crystal	symmetry	functional	remark	result
HfP2O6F2	P-3m1	r2SCAN+rVV10	-	largest phonon frequency in the Brillouin zone 1316 cm⁻¹; highest LO phonon frequency at Γ 1298 cm⁻¹; mean phonon frequency 484 cm⁻¹; Θ<sub>D</sub> from the first moment of the phonon DOS 929 K; largest gap in the phonon spectrum 291 cm⁻¹; vibrational energy at 0 K 90.1 meV per atom
Cu<sub>2</sub>Mg(PO<sub>4</sub>)<sub>2</sub>	P1	DFT (r2SCAN)	-	largest phonon frequency in the Brillouin zone 1184 cm⁻¹; highest LO phonon frequency at Γ 1180 cm⁻¹; mean phonon frequency 476 cm⁻¹; Θ<sub>D</sub> from the first moment of the phonon DOS 913 K; largest gap in the phonon spectrum 254 cm⁻¹; vibrational energy at 0 K 88.5 meV per atom
Hg3BeSe4	I-42m	r2SCAN+rVV10	may be too low, without LO-TO splitting	largest phonon frequency in the Brillouin zone 465 cm⁻¹
Mg4MnSe5	I-4	r2SCAN+rVV10	-	largest phonon frequency in the Brillouin zone 331 cm⁻¹; highest LO phonon frequency at Γ 331 cm⁻¹; mean phonon frequency 185 cm⁻¹; Θ<sub>D</sub> from the first moment of the phonon DOS 354 K; largest gap in the phonon spectrum 48 cm⁻¹; vibrational energy at 0 K 34.3 meV per atom